Computed values

| crystal | space group | system | method | result |
|---|---|---|---|---|
| PdHfSi | - | (001)-oriented film, t ≈ 11 Å, outermost Si atoms replaced with Pb | DFT-PBEsol | average nearest-neighbor distance ⟨dNN⟩ 2.564 Å; separation of the outermost nuclei along the surface normal 10.87 Å; substituent–host NN distance in the slab 2.728 Å |
| CdSnSeTe | R3m | (11-20) surface, 8.5 Å film | DFT-PBEsol | average nearest-neighbor distance ⟨dNN⟩ 2.720 Å; separation of the film's two opposite outermost atomic planes 7.291 Å; shortest nearest-neighbor distance 2.663 Å |
| SnFe3 (1 1 0) surface | Fm-3m | 4.2 Å thick film | DFT-PBEsol | average nearest-neighbor distance ⟨dNN⟩ 2.454 Å; separation of the film's two opposite outermost atomic planes 2.896 Å; shortest nearest-neighbor distance 2.369 Å |
| TaHf3Se8 | C2/m | isolated sheet, 2 layers thick | PBE+D3(BJ) | average nearest-neighbor distance ⟨dNN⟩ 2.636 Å; separation of the outermost nuclei along the surface normal 9.362 Å; average interlayer spacing 6.102 Å |
| CoFeB (1 1 0) surface | Fmmm | 3.6 Å thick film | DFT-PBE | average nearest-neighbor distance ⟨dNN⟩ 1.965 Å; separation of the film's two opposite outermost atomic planes 2.484 Å; shortest nearest-neighbor distance 1.815 Å |
| Mg3Ru2 | P4132 | (001) surface, 6.9 Å film | DFT-PBEsol | average nearest-neighbor distance ⟨dNN⟩ 2.601 Å; separation of the film's two opposite outermost atomic planes 6.458 Å; shortest nearest-neighbor distance 2.388 Å |
| PtBaAs (0 0 1) surface | P2_13 | 6.7 Å thick film | DFT-PBEsol | average nearest-neighbor distance ⟨dNN⟩ 2.655 Å; separation of the film's two opposite outermost atomic planes 5.955 Å; shortest nearest-neighbor distance 2.391 Å |
| ordered Si1.5Ge0.5C (1 0 0) surface | I-4m2 | 9.8 Å thick film | DFT-PBEsol | average nearest-neighbor distance ⟨dNN⟩ 1.961 Å; separation of the film's two opposite outermost atomic planes 9.604 Å; shortest nearest-neighbor distance 1.811 Å |
| zirconia (1 0 0) surface | P4_2/nmc | 7.2 Å thick film | DFT-PBEsol | average nearest-neighbor distance ⟨dNN⟩ 2.008 Å; separation of the film's two opposite outermost atomic planes 5.672 Å; shortest nearest-neighbor distance 1.990 Å |
| Ga2InP3 (10-10) surface | P6_3mc | 3.4 Å thick film | DFT-r2SCAN | average nearest-neighbor distance ⟨dNN⟩ 2.319 Å; separation of the film's two opposite outermost atomic planes 2.175 Å; shortest nearest-neighbor distance 2.282 Å |
| TiHf2C2O (1 1 0) surface | I4/mmm | 9.1 Å thick film | DFT-PBEsol | average nearest-neighbor distance ⟨dNN⟩ 2.142 Å; separation of the film's two opposite outermost atomic planes 6.924 Å; shortest nearest-neighbor distance 2.032 Å |
| SnOS | P213 | (001) surface, 8.6 Å film | DFT-PBEsol | average nearest-neighbor distance ⟨dNN⟩ 2.140 Å; separation of the film's two opposite outermost atomic planes 8.696 Å; shortest nearest-neighbor distance 1.951 Å |
| orthorhombic nickel germanide (0 1 0) surface | - | 3.5 Å thick film | DFT-PBEsol | average nearest-neighbor distance ⟨dNN⟩ 2.356 Å; separation of the film's two opposite outermost atomic planes 2.650 Å; shortest nearest-neighbor distance 2.356 Å |
| rocksalt scandium monosulfide (0 0 1) surface | - | 10.3 Å thick film | DFT-PBEsol | average nearest-neighbor distance ⟨dNN⟩ 2.522 Å; separation of the film's two opposite outermost atomic planes 8.056 Å; shortest nearest-neighbor distance 2.459 Å |
| rutile germanium dioxide (0 0 1) surface | P4_2/mnm | 8.7 Å thick film | DFT-PBEsol | average nearest-neighbor distance ⟨dNN⟩ 1.831 Å; separation of the film's two opposite outermost atomic planes 7.589 Å; shortest nearest-neighbor distance 1.804 Å |
| gallium phosphate (1 0 0) surface | I-4 | 9.9 Å thick film | DFT-PBEsol | average nearest-neighbor distance ⟨dNN⟩ 1.588 Å; separation of the film's two opposite outermost atomic planes 9.188 Å; shortest nearest-neighbor distance 1.461 Å |
| Hf3ZrN4 | R-3m | (11-20) surface, 8.0 Å film | DFT-PBE | average nearest-neighbor distance ⟨dNN⟩ 2.173 Å; separation of the film's two opposite outermost atomic planes 6.504 Å; shortest nearest-neighbor distance 2.114 Å |
| Tl2O | R-3m | sheet, 1 layer | PBE+D3(BJ) | average nearest-neighbor distance ⟨dNN⟩ 2.560 Å; separation of the outermost nuclei along the surface normal 3.066 Å; a 3.551 Å |
| Pt2Ti2GeSi (11-20) surface | R3m | 6.2 Å thick film | DFT-r2SCAN | average nearest-neighbor distance ⟨dNN⟩ 2.477 Å; separation of the film's two opposite outermost atomic planes 4.423 Å; shortest nearest-neighbor distance 2.398 Å |
| NbTaCN (11-20) surface | R3m | 7.9 Å thick film | DFT-PBE | average nearest-neighbor distance ⟨dNN⟩ 2.096 Å; separation of the film's two opposite outermost atomic planes 6.391 Å; shortest nearest-neighbor distance 2.042 Å |
| Sc4SeTe5 | Cm | sheet, 2 layers | rVV10 | average nearest-neighbor distance ⟨dNN⟩ 2.824 Å; separation of the outermost nuclei along the surface normal 17.62 Å; average interlayer spacing 10.14 Å |
| body-centered cubic strontium (3 1 1) surface | - | 5.1 Å thick film | DFT-PBEsol | average nearest-neighbor distance ⟨dNN⟩ 3.958 Å; separation of the film's two opposite outermost atomic planes 3.834 Å; shortest nearest-neighbor distance 3.830 Å |
| SnCuAg | - | (001)-oriented film, t ≈ 13 Å, outermost Sn atoms replaced with In | DFT-PBEsol | average nearest-neighbor distance ⟨dNN⟩ 2.684 Å; separation of the outermost nuclei along the surface normal 9.895 Å; substituent–host NN distance in the slab 2.750 Å |
| MoSn2 | P6222 | (0001) surface, 4.9 Å film | DFT-PBEsol | average nearest-neighbor distance ⟨dNN⟩ 2.759 Å; separation of the film's two opposite outermost atomic planes 2.878 Å; shortest nearest-neighbor distance 2.759 Å |
| Al2AsSb | P3m1 | (11-20) surface, 10.4 Å film | DFT-PBEsol | average nearest-neighbor distance ⟨dNN⟩ 2.496 Å; separation of the film's two opposite outermost atomic planes 9.198 Å; shortest nearest-neighbor distance 2.413 Å |
| SbAsP2 | P1 | isolated sheet, 4 layers thick | PBE+D3(BJ) | average nearest-neighbor distance ⟨dNN⟩ 2.427 Å; separation of the outermost nuclei along the surface normal 19.15 Å; average interlayer spacing 5.481 Å |
| Ga2InN3 (1 0 0) surface | Cmc2_1 | 9.9 Å thick film | DFT-PBEsol | average nearest-neighbor distance ⟨dNN⟩ 1.932 Å; separation of the film's two opposite outermost atomic planes 8.510 Å; shortest nearest-neighbor distance 1.834 Å |
| silver sulfide (1 0 0) surface | P4_32_12 | 4.5 Å thick film | DFT-r2SCAN | average nearest-neighbor distance ⟨dNN⟩ 2.489 Å; separation of the film's two opposite outermost atomic planes 2.741 Å; shortest nearest-neighbor distance 2.480 Å |
| Al6AuPtLa2 (0 1 0) surface | Cm | 6.5 Å thick film | DFT-PBEsol | average nearest-neighbor distance ⟨dNN⟩ 2.636 Å; separation of the film's two opposite outermost atomic planes 4.552 Å; shortest nearest-neighbor distance 2.408 Å |
| AlBN2 (0 1 0) surface | Cm | 5.3 Å thick film | DFT-PBEsol | average nearest-neighbor distance ⟨dNN⟩ 1.528 Å; separation of the film's two opposite outermost atomic planes 5.757 Å; shortest nearest-neighbor distance 1.344 Å |
| zincblende tantalum carbide (1 1 0) surface | - | 10.1 Å thick film | DFT (LDA) | average nearest-neighbor distance ⟨dNN⟩ 2.028 Å; separation of the film's two opposite outermost atomic planes 8.532 Å; shortest nearest-neighbor distance 1.997 Å |
| TiHfS2Se2 | P2/m | isolated sheet, layer number N = 1 | PBE+D3(BJ) | average nearest-neighbor distance ⟨dNN⟩ 2.499 Å; separation of the outermost nuclei along the surface normal 3.186 Å; a 3.551 Å; b 6.164 Å |